Simulation summary

Formula & Space group & Functional & Bulk modulus [GPa] \\
\hline
CdTiBr₆ (cadmium titanium bromide) & R3̄ & SevenNet-l3i5 (machine-learned potential) & 18 \\
Ra₃CaO₄ (radium calcium oxide) & Cmmm & PBEsol & 73 \\